{"formula": "gaseous Si(NHMe)", "case": "name: (methylamido)silicon", "xc": "binary-encounter-Bethe (BEB) theory on Hartree-Fock orbitals with an ωB97M-V threshold", "remark": "not checked against measurements", "Maxwellian electron-impact ionization rate coefficient at Te = 2 eV [m³/s]": 1.2e-15, "Maxwellian electron-impact ionization rate coefficient at Te = 3 eV [m³/s]": 5.5e-15, "Maxwellian electron-impact ionization rate coefficient at Te = 5 eV [m³/s]": 2.2e-14, "Maxwellian electron-impact ionization rate coefficient at Te = 10 eV [m³/s]": 8.3e-14}
{"formula": "gaseous AsO2F", "case": "name: fluorodioxoarsenic", "xc": "binary-encounter-Bethe (BEB) theory on Hartree-Fock orbitals with an ωB97M-V threshold", "remark": "not checked against measurements", "Maxwellian electron-impact ionization rate coefficient at Te = 2 eV [m³/s]": 2.5e-17, "Maxwellian electron-impact ionization rate coefficient at Te = 3 eV [m³/s]": 3.6e-16, "Maxwellian electron-impact ionization rate coefficient at Te = 5 eV [m³/s]": 3.7e-15, "Maxwellian electron-impact ionization rate coefficient at Te = 10 eV [m³/s]": 2.7e-14}
{"formula": "gaseous Nb(O)H", "case": "name: hydridooxoniobium", "xc": "binary-encounter-Bethe (BEB) theory on Hartree-Fock orbitals with an ωB97M-V threshold", "remark": "not checked against measurements; Hartree-Fock's electronic state may differ from DFT's", "Maxwellian electron-impact ionization rate coefficient at Te = 2 eV [m³/s]": 4.6e-16, "Maxwellian electron-impact ionization rate coefficient at Te = 3 eV [m³/s]": 2.7e-15, "Maxwellian electron-impact ionization rate coefficient at Te = 5 eV [m³/s]": 1.4e-14, "Maxwellian electron-impact ionization rate coefficient at Te = 10 eV [m³/s]": 5.8e-14}
{"formula": "gaseous MoSCl4", "case": "name: tetrachlorosulfidomolybdenum", "xc": "binary-encounter-Bethe (BEB) theory on Hartree-Fock orbitals with an ωB97M-V threshold", "remark": "not checked against measurements; Hartree-Fock's electronic state may differ from DFT's", "Maxwellian electron-impact ionization rate coefficient at Te = 2 eV [m³/s]": 3.6e-16, "Maxwellian electron-impact ionization rate coefficient at Te = 3 eV [m³/s]": 3.4e-15, "Maxwellian electron-impact ionization rate coefficient at Te = 5 eV [m³/s]": 2.5e-14, "Maxwellian electron-impact ionization rate coefficient at Te = 10 eV [m³/s]": 1.3e-13}
{"formula": "gaseous Ni(CO)3(PH3)", "case": "name: tricarbonyl(phosphine)nickel", "xc": "binary-encounter-Bethe (BEB) theory on Hartree-Fock orbitals with an ωB97M-V threshold", "remark": "not checked against measurements; its ionization threshold is unsure; Hartree-Fock's electronic state may differ from DFT's", "Maxwellian electron-impact ionization rate coefficient at Te = 2 eV [m³/s]": 3e-16, "Maxwellian electron-impact ionization rate coefficient at Te = 3 eV [m³/s]": 2.1e-15, "Maxwellian electron-impact ionization rate coefficient at Te = 5 eV [m³/s]": 1.3e-14, "Maxwellian electron-impact ionization rate coefficient at Te = 10 eV [m³/s]": 7.8e-14}
{"formula": "gaseous ScCp3", "case": "name: tris(cyclopentadienyl)scandium", "xc": "binary-encounter-Bethe (BEB) theory on Hartree-Fock orbitals with an ωB97M-V threshold", "remark": "not checked against measurements; Hartree-Fock's electronic state may differ from DFT's", "Maxwellian electron-impact ionization rate coefficient at Te = 2 eV [m³/s]": 2.2e-15, "Maxwellian electron-impact ionization rate coefficient at Te = 3 eV [m³/s]": 1.2e-14, "Maxwellian electron-impact ionization rate coefficient at Te = 5 eV [m³/s]": 6.1e-14, "Maxwellian electron-impact ionization rate coefficient at Te = 10 eV [m³/s]": 2.7e-13}
{"formula": "gaseous SiCl2(OMe)", "case": "name: dichloro(methoxo)silicon", "xc": "binary-encounter-Bethe (BEB) theory on Hartree-Fock orbitals with an ωB97M-V threshold", "remark": "not checked against measurements", "Maxwellian electron-impact ionization rate coefficient at Te = 2 eV [m³/s]": 2.8e-16, "Maxwellian electron-impact ionization rate coefficient at Te = 3 eV [m³/s]": 2.2e-15, "Maxwellian electron-impact ionization rate coefficient at Te = 5 eV [m³/s]": 1.5e-14, "Maxwellian electron-impact ionization rate coefficient at Te = 10 eV [m³/s]": 8.3e-14}
{"formula": "gaseous GaH2(NHMe)", "case": "name: dihydrido(methylamido)gallium", "xc": "binary-encounter-Bethe (BEB) theory on Hartree-Fock orbitals with an ωB97M-V threshold", "remark": "not checked against measurements", "Maxwellian electron-impact ionization rate coefficient at Te = 2 eV [m³/s]": 2.9e-16, "Maxwellian electron-impact ionization rate coefficient at Te = 3 eV [m³/s]": 2.1e-15, "Maxwellian electron-impact ionization rate coefficient at Te = 5 eV [m³/s]": 1.3e-14, "Maxwellian electron-impact ionization rate coefficient at Te = 10 eV [m³/s]": 6.4e-14}
{"formula": "gaseous InHI2", "case": "name: hydridodiiodoindium", "xc": "binary-encounter-Bethe (BEB) theory on Hartree-Fock orbitals with an ωB97M-V threshold", "remark": "not checked against measurements", "Maxwellian electron-impact ionization rate coefficient at Te = 2 eV [m³/s]": 7.4e-16, "Maxwellian electron-impact ionization rate coefficient at Te = 3 eV [m³/s]": 5.4e-15, "Maxwellian electron-impact ionization rate coefficient at Te = 5 eV [m³/s]": 3e-14, "Maxwellian electron-impact ionization rate coefficient at Te = 10 eV [m³/s]": 1.3e-13}
{"formula": "gaseous ZrOF", "case": "name: fluorooxozirconium", "xc": "binary-encounter-Bethe (BEB) theory on Hartree-Fock orbitals with an ωB97M-V threshold", "remark": "not checked against measurements; Hartree-Fock's electronic state may differ from DFT's", "Maxwellian electron-impact ionization rate coefficient at Te = 2 eV [m³/s]": 6.5e-16, "Maxwellian electron-impact ionization rate coefficient at Te = 3 eV [m³/s]": 3.1e-15, "Maxwellian electron-impact ionization rate coefficient at Te = 5 eV [m³/s]": 1.3e-14, "Maxwellian electron-impact ionization rate coefficient at Te = 10 eV [m³/s]": 5.3e-14}
{"formula": "gaseous Al(NH2)3", "case": "name: triamidoaluminium", "xc": "binary-encounter-Bethe (BEB) theory on Hartree-Fock orbitals with an ωB97M-V threshold", "remark": "not checked against measurements", "Maxwellian electron-impact ionization rate coefficient at Te = 2 eV [m³/s]": 3.9e-16, "Maxwellian electron-impact ionization rate coefficient at Te = 3 eV [m³/s]": 2.8e-15, "Maxwellian electron-impact ionization rate coefficient at Te = 5 eV [m³/s]": 1.6e-14, "Maxwellian electron-impact ionization rate coefficient at Te = 10 eV [m³/s]": 7.8e-14}
{"formula": "gaseous Co(OH)2", "case": "name: dihydroxocobalt", "xc": "binary-encounter-Bethe (BEB) theory on Hartree-Fock orbitals with an ωB97M-V threshold", "remark": "not checked against measurements; Hartree-Fock's electronic state may differ from DFT's", "Maxwellian electron-impact ionization rate coefficient at Te = 2 eV [m³/s]": 8.6e-17, "Maxwellian electron-impact ionization rate coefficient at Te = 3 eV [m³/s]": 8.4e-16, "Maxwellian electron-impact ionization rate coefficient at Te = 5 eV [m³/s]": 6.3e-15, "Maxwellian electron-impact ionization rate coefficient at Te = 10 eV [m³/s]": 3.7e-14}
{"formula": "gaseous TiF(NH3)", "case": "name: amminefluorotitanium", "xc": "binary-encounter-Bethe (BEB) theory on Hartree-Fock orbitals with an ωB97M-V threshold", "remark": "not checked against measurements; Hartree-Fock's electronic state may differ from DFT's; a ground state's spin is unsure", "Maxwellian electron-impact ionization rate coefficient at Te = 2 eV [m³/s]": 1.8e-15, "Maxwellian electron-impact ionization rate coefficient at Te = 3 eV [m³/s]": 6.7e-15, "Maxwellian electron-impact ionization rate coefficient at Te = 5 eV [m³/s]": 2.3e-14, "Maxwellian electron-impact ionization rate coefficient at Te = 10 eV [m³/s]": 7.4e-14}
{"formula": "gaseous Ru(NH2)3", "case": "name: triamidoruthenium", "xc": "binary-encounter-Bethe (BEB) theory on Hartree-Fock orbitals with an ωB97M-V threshold", "remark": "not checked against measurements; Hartree-Fock's electronic state may differ from DFT's", "Maxwellian electron-impact ionization rate coefficient at Te = 2 eV [m³/s]": 4.7e-16, "Maxwellian electron-impact ionization rate coefficient at Te = 3 eV [m³/s]": 3.3e-15, "Maxwellian electron-impact ionization rate coefficient at Te = 5 eV [m³/s]": 1.9e-14, "Maxwellian electron-impact ionization rate coefficient at Te = 10 eV [m³/s]": 9.4e-14}
{"formula": "gaseous AuMe3(PMe3)", "case": "name: trimethyl(trimethylphosphine)gold", "xc": "binary-encounter-Bethe (BEB) theory on Hartree-Fock orbitals with an ωB97M-V threshold", "remark": "not checked against measurements; Hartree-Fock's electronic state may differ from DFT's", "Maxwellian electron-impact ionization rate coefficient at Te = 2 eV [m³/s]": 8.4e-16, "Maxwellian electron-impact ionization rate coefficient at Te = 3 eV [m³/s]": 5.8e-15, "Maxwellian electron-impact ionization rate coefficient at Te = 5 eV [m³/s]": 3.6e-14, "Maxwellian electron-impact ionization rate coefficient at Te = 10 eV [m³/s]": 1.8e-13}
{"formula": "gaseous ZnMe(OiPr)", "case": "name: isopropoxo(methyl)zinc", "xc": "binary-encounter-Bethe (BEB) theory on Hartree-Fock orbitals with an ωB97M-V threshold", "remark": "not checked against measurements", "Maxwellian electron-impact ionization rate coefficient at Te = 2 eV [m³/s]": 3e-16, "Maxwellian electron-impact ionization rate coefficient at Te = 3 eV [m³/s]": 2.5e-15, "Maxwellian electron-impact ionization rate coefficient at Te = 5 eV [m³/s]": 1.7e-14, "Maxwellian electron-impact ionization rate coefficient at Te = 10 eV [m³/s]": 9.5e-14}